compound	space group	functional	remark	ΔH<sub>f</sub> [eV atom⁻¹]
NiAl2	Fm-3m	GGA-PBEsol	-	-0.44
NbSn3S2Se6	P3m1	r2SCAN+rVV10	-	-0.58
C<sub>8</sub>H<sub>10</sub>O<sub>4</sub>	#4	DFT-LDA	doubtful: it includes the strain energy of another functional's geometry	-0.54
RuVLiSi	#216	HSE	-	-0.65
RhPt<sub>4</sub>	#87	RPA@PBEsol	doubtful: it includes the strain energy of another functional's geometry	-0.03
Ir<sub>6</sub>TiTa	#187	MACE-MPA-0 (machine-learned potential)	-	-0.64
Sn<sub>2</sub>Li<sub>2</sub>YCa	#164	rev-vdW-DF2	-	-0.61
NiRu<sub>2</sub>Ti	#123	HSE	doubtful: it includes the strain energy of another functional's geometry	-0.33
NbCoGe	Pnma	SevenNet-l3i5 (machine-learned potential)	-	-0.50
AlGa<sub>4</sub>B<sub>3</sub>P<sub>8</sub>	#25	GGA-PBEsol	-	-0.24
Al<sub>3</sub>S<sub>4</sub>	#12	MACE-MPA-0 (machine-learned potential)	-	-0.90
AgPt<sub>4</sub>Ca	#216	PET-OMat-S (machine-learned potential)	-	-0.54
Ti<sub>5</sub>Pt<sub>6</sub>W	#65	HSE	-	-0.89
Cd2Hg2SeTe3	Amm2	MACE-MPA-0 (machine-learned potential)	-	-0.35
Co<sub>3</sub>IrY<sub>2</sub>	#166	HSE	-	-0.48
V<sub>2</sub>MnSrK<sub>2</sub>O<sub>8</sub>	#164	N12	doubtful: it includes the strain energy of another functional's geometry	-2.23
SnIn<sub>4</sub>Sb<sub>2</sub>Se	#121	DFT-LDA	doubtful: it includes the strain energy of another functional's geometry	-0.12
Al7As5Sb2	R3m	r²SCAN	-	-0.49
HgCd<sub>4</sub>Se<sub>2</sub>Te<sub>3</sub>	#160	DFT-LDA	doubtful: it includes the strain energy of another functional's geometry	-0.30
CrBaS<sub>2</sub>	#129	mBEEF	doubtful: it includes the strain energy of another functional's geometry	-1.59
AgCu<sub>2</sub>	#139	DFT-LDA	doubtful: it includes the strain energy of another functional's geometry	0.09
BeCaNH	#156	PBEsol+D3(BJ)	-	-0.77
Sn4BiAs2	P1	r²SCAN	doubtful: it includes the strain energy of another functional's geometry	0.04
AlNb<sub>2</sub>V<sub>3</sub>	#123	HSE	-	-0.07
CuIr<sub>4</sub>Sr<sub>2</sub>Sb<sub>3</sub>	#115	SG4	-	-0.37
SnPt<sub>2</sub>Zr	#131	r²SCAN	-	-0.70
CdZnRb<sub>2</sub>As<sub>2</sub>	#115	PET-OMat-S (machine-learned potential)	-	-0.38
Al<sub>4</sub>Ir<sub>2</sub>Mn	#166	vdW-DF-cx	-	-0.70
Sc<sub>5</sub>SeS<sub>4</sub>	#71	r²SCAN	-	-2.07
PdCo<sub>3</sub>Fe<sub>4</sub>	#139	GGA-PBEsol	-	0.04
Mn<sub>2</sub>PbF<sub>6</sub>	#162	GGA-PBEsol	-	-2.28
HgCdSe<sub>2</sub>	#156	GGA-PBEsol	-	-0.37